Calculated properties

Within DFT-r2SCAN, the (11-22) facet of Mo₂AlSi₃ (P3₁12, No. 151) is found to have an E_surf of 2.2 J m-2.
Within DFT-r2SCAN, ilmenite-type CuVO₃ (R-3, No. 148) is found to have a BTE-calculated LTC along the a axis at 300 K using r2SCAN of 4.63 W/(m·K), a b-axis κ_l at T = 300 K obtained by solving the BTE with the r²SCAN functional of 4.63 W/(m·K), a κ_L along c at 300 K (r2SCAN-BTE) of 2.74 W/(m·K), a phonon mean free path at 50% cumulative lattice thermal conductivity at 300 K (BTE, r2SCAN) of 16.5 nm, a direction-averaged phonon thermal conductivity of the isotopically pure crystal at 300 K from the Boltzmann transport equation with r2SCAN of 4.01 W/(m·K) and a relative weight of four-phonon processes in the scattering of heat-conducting phonons at 300 K (r2SCAN Boltzmann transport) of 20.7 %.
Within r2SCAN+rVV10, Ag3AuGa4Te8 (Pc) is found to have a bulk modulus B_0 of 51 GPa.
Within Boltzmann equation in r2SCAN+rVV10, TlInSe₂ (R-3m, No. 166) is found to have a proportion of κ_L due to wave-like phonon tunnelling at 300 K (Boltzmann equation, r2SCAN) of 15.34 %, a κ_L anisotropy (max/min) at 300 K from the r²SCAN phonon BTE of 1.43, a smallest principal value of the lattice thermal conductivity tensor at 300 K from the Boltzmann transport equation with r²SCAN of 0.81 W/(m·K), a mean relative phonon linewidth at 300 K (BTE, r2SCAN) of 5.97 % and a r2SCAN BTE lattice thermal conductivity at 300 K, averaged over x, y and z of 1.04 W/(m·K).
TaV₂P₆ (C2/m, No. 12) was studied in r2SCAN, with independent particles, where its Im(ñ) of the film at 365 nm equals 2.41 and its film n at 365 nm equals 4.19.
V₄SiC₃ (P6₃/mmc, No. 194) was studied in isotropic Eliashberg theory in r2SCAN, where its T_c (iso. Eliashberg, r2SCAN, incl. any SOC correction) equals 12.1 K.
Within DFT-r2SCAN, ScMo₂C₂H (P-3m1, No. 164) is found to have a formation energy from the elements of -0.4 eV atom⁻¹.
ScGa₃H (Pm-3m, No. 221) was studied in DFT-r2SCAN, where its volumetric mass density equals 5.84 g cm⁻³, its decomposition energy (negative if stable) equals 307 meV per atom, its cohesive energy equals 3.10 eV atom⁻¹ and its density of states at the Fermi level equals 0.38 per eV per atom.
NiRu(BO₃)₂ (R-3, No. 148) was studied in r2SCAN+U, where its net magnetic moment μ equals 0.0 Bohr magnetons per atom.
Within DFT-r2SCAN, Y₂O₂(O₂) (C2/m, No. 12) is found to have a volumetric mass density of 5.20 g cm⁻³ and a cohesive energy of 6.50 eV atom⁻¹.
The (111) facet of SmNiBN (P4/nmm, No. 129) (no spin) was studied in DFT-r2SCAN, where its E_vac − E_F equals 2.9 eV.
Hf₄Nb₂O₁₃ (Ima2, No. 46) (no spin) was studied in DFT-r2SCAN, where its volumetric mass density equals 9.14 g cm⁻³ and its cohesive energy equals 7.41 eV atom⁻¹.
Within DFT-r2SCAN, NbMo₂Ga (F-43m, No. 216) (no spin) is found to have an atomic volume of 16 Å³ per atom.
Within HSE06+D3, Cd₂AuGaTe₄ (I-42m, No. 121) is found to have a formation energy from the elements of -0.3 eV atom⁻¹.
Within r2SCANh, MgTiMoO₆ (R3, No. 146) is found to have a net magnetic moment μ of 0.0 Bohr magnetons per atom.
Within DFT-r2SCAN, SrLaC₄ (C2/m, No. 12) is found to have an optical transmission window width above the lowest-energy plasmon of 0.40 eV, a width of the energy window where the principal components of Re ε differ in sign of 0.11 eV, a C* of 47, a L* value of 37, a colour coordinate a* of 46 and a b* of 8.